Compound	Case	Theory	Remark	ω_harm [cm⁻¹]
alpha-cristobalite SiO₂ (101) surface carrying 4.9 × 10¹⁴ single silanols/cm²	band of the Si-O stretch of OH bonded to Si (mixed with the symmetric N-C stretch of CH3 bonded to N; one mode per cell) at the reacting site after the step O-H* + HfCp(NMe2)3 → O-Hf(NMe2)3* + CpH, 1.6 nm² cell	rev-vdW-DF2	such values missed their lab check in r2SCAN+rVV10; the product may have lower forms	950